Calculated properties

Q: What does EAM (force field) give for CuPt4Ni4 [I4/mmm]?
A: The incompressibility is 202 GPa.

Q: What does r2SCAN give for a (101) surface slab of PdRu2Hf3 (roughly 12 Å in thickness, a {310} face of the cubic parent, outermost ruthenium substituted with iron) (remark: doubtful)?
A: The WF is 3.89 eV.

Task: estimate the r2SCAN result for a (100) slab of Zn4O3S [I-42m] (thickness t = 11.9 Å).
Answer: surface energy σ 1.74 J/m²

Q: What does sX-LDA give for a (11-20) slab of LiN3 [R-3m] (thickness t = 8.1 Å)?
A: The calculated energy band gap is 4.34 eV.

Q: What does PBEsol+DMFT give for a Tl substitutional on Ge in PdGeS [Pca21] (1 out of 8)?
A: The largest persistent d-electron local moment in the paramagnet is 0.031 μB and the maximum instantaneous local moment of a d shell is 0.867 μB.

Q: What does HSE06 give for a neutral V vacancy in HfZrV4 [F-43m] (24-atom cell)?
A: The average DOS within approximately ±0.4 eV of the Fermi level is 1.347 states/eV per atom.

Q: What does HSE06 give for InAl2P3 [Cc]?
A: The heat of formation is -0.59 eV per atom.

Q: What does PBEsol give for a (100) surface slab of InPt2Mg (thickness ≈ 8 Å, indexed as {110} in the underlying tetragonal cell, Sn substituted for the outermost In) (remark: doubtful)?
A: The average DOS within approximately ±0.2 eV of the Fermi level is 0.348 states/eV per atom.

Q: What does HSE06 give for a sheet of AgSeO3?
A: The average DOS within approximately ±0.4 eV of the Fermi level is 0.260 states/eV per atom.

Q: What does PBEsol give for Bi2CaO4 [Fdd2]?
A: The lattice parameter a is 11.34 Å, the unit cell dimension b is 11.91 Å, the unit-cell parameter c is 6.708 Å, the density is 7.659 g/cm3, the mean nearest-neighbour distance is 2.222 Å and the separation of the closest pair of atoms is 2.194 Å.

Task: estimate the HSE06 result for Pd7SiAl8 [Cmmm] (middle dopant–dopant configuration).
Answer: average DOS within approximately ±0.4 eV of the Fermi level 0.212 states/eV per atom

Task: estimate the r2SCAN result for Ta4CoP [P4/mcc].
Answer: lattice parameter a 6.111 Å and unit-cell parameter c 4.963 Å

Task: estimate the r2SCAN result for a neutral Ge monovacancy in AlLa2Ge2 [P4/mbm] (supercell of 30 atoms).
Answer: average DOS within approximately ±0.4 eV of the Fermi level 0.487 states/eV per atom

Task: estimate the r2SCAN result for a Sn substitutional on Sb in Sr3SbBr3 [Pm-3m] (1 out of 4).
Answer: ΔE_sub 2.37 eV

Q: What does PBEsol give for a (111) slab of Ir3W [Pm-3m] (thickness t = 4.5 Å)?
A: The WF is 5.34 eV.

Q: What does HSEsol give for a 2D form of TlOCl [Pmmn] (number of layers: 2)?
A: The valence band maximum below the vacuum level is 8.40 eV.